HSE06 predicts that Ca3GeN3 (space group R-3, #148) has a computed energy band gap of 1.26 eV.
PBE0 gives RbTaO2(OH)2 (space group P31m) a magnetic moment of 0.00 Bohr magnetons per atom.
HSE06 predicts that Li2CaTeI2 (space group R3m, #160) has a computed energy band gap of 3.64 eV.
r2SCAN predicts that Mn2ZnH (space group I-4m2, #119) has a magnetic moment of 1.76 Bohr magnetons per atom.
r2SCAN+rVV10 gives Rb2SnAs2 (space group Ibam, #72) a crystal density of 4.07 g/cm³, an energy above the convex hull of competing phases of -21 meV per atom and an energy of cohesion of 2.80 eV/atom.
anisotropic Eliashberg theory in PBEsol predicts that half-Heusler CuCdSb has a critical temperature within the anisotropic Migdal–Eliashberg formalism of 0.0 K.
r2SCAN gives Rb2Ca(TeO3)2 (space group R-3m) an electron density-of-states effective mass of 7.00 mₑ, an effective electron mass m_n* in the direction of lowest mass of 1.45 mₑ, a heaviest principal electron mass of 13.23 mₑ, a splitting between the lowest and next conduction bands at the conduction band minimum of 1.06 eV, a hole DOS mass of 11.62 mₑ and a minimum eigenvalue of the hole effective-mass tensor of 3.63 mₑ.
r2SCAN predicts that CaY2GeCl4 (space group P-3m1) has a computed smallest direct band-gap energy E_g,dir of 0.87 eV.
r2SCAN+rVV10 gives HgI2 (space group P63mc) a magnetic moment of 0.00 Bohr magnetons per atom.
r2SCAN+D4 predicts that N2BrCl (space group R3m) has a NQR transition frequency ν(⁷⁹Br) of 450.2 MHz.
r2SCAN+rVV10 gives CaSc3Zn8 (space group Pmmm, #47) a crystal density of 5.48 g/cm³, an energy above the convex hull of competing phases of 26 meV per atom, an energy of cohesion of 2.72 eV/atom and a total DOS at the Fermi energy of 0.50 per eV per atom.
HSE06 predicts that CaSnSb2Br4 (space group P21/m) has a computed energy band gap of 1.65 eV.
r2SCAN+rVV10 gives LiY3SiSe7 (space group P63, #173) (remark: without LO-TO splitting) a highest optical phonon frequency at Γ of 446 cm⁻¹.
PBEsol predicts that LuYIr2 (space group Fm-3m, #225) has a crystal density of 14.33 g/cm³ and a total DOS at the Fermi energy of 0.38 per eV per atom.
r2SCAN+rVV10 predicts that Na3SrB5O10 (space group P-1, #2) has an enthalpy of formation of -2.64 eV/atom.
Boltzmann equation in r2SCAN predicts that LiReN2 (space group R3m) (temperature: 300) has a lattice thermal conductivity (κ_xx + κ_yy + κ_zz)/3 at 300 K (r2SCAN, BTE) of 61.91 W/m-K.